Calculated properties

VGaF6 (R-3), on the lattice of NiGaF6; DFT-PBEsol; lowest optical-branch frequency at the BZ center (negative for an imaginary mode): 160.7 1/cm
Cs2ClBr (P4/mmm, no. 123); DFT-r2SCAN; lowest optical-branch frequency at the BZ center (negative for an imaginary mode): 27.04 1/cm